* tetragonal LaY2Cu [P4/mmm], (110) slab, thickness t = 4.9 Å: r²SCAN E_surf 0.8 J/m2
* TlCdAsBr6 [P312]: GGA-PBEsol bulk elastic modulus 17 GPa
* monoclinic Ba4Pb2Bi5 [P2/m]: PET-OMat-S (machine-learned potential) isotropic shear modulus μ (Hill approximation) 11.52 GPa, E_Hill 30.45 GPa, maximum phonon frequency at Γ (simulation cell) 104.8 cm^-1, Poisson's ratio (Voigt–Reuss–Hill average) 0.321, polycrystalline longitudinal sound velocity 2.404 km s⁻¹, polycrystalline shear wave velocity 1.233 km s⁻¹
* tetragonal Mg2RhAu [P4/mmm], (110) slab, thickness t = 6.9 Å: r²SCAN+D3(BJ)-ATM work function φ 4.3 eV